{"formula": "cadmium germanium diarsenide", "sg": "Pna21, no. 33", "case": "start: r²SCAN, carriers: holes", "xc": "G0W0 from r2SCAN, with spin-orbit coupling where it matters, averaged at 300 K, over all directions", "average hole effective mass (G0W0) [m_0]": 0.27, "lab value": "CdGeAs2 (chalcopyrite, I-42d): hole mass = 0.3 m_e (300 K)"}
{"formula": "ErFeC", "sg": "P42/mmc, no. 131", "xc": "r2SCAN meta-GGA", "remark": "4f moments left out", "net magnetization [μB per atom]": 0.00}